Computed values

formula; symmetry; method; result
BiPaO4; I41/amd; DD-r2SCANH with spin-orbit coupling; excess of the least direct gap over the band gap by DD-r2SCANH 0.13 eV
CaAgP; P6₃/mmc; r2SCAN+rVV10, averaged at 300 K; mean hole mass 0.169 mₑ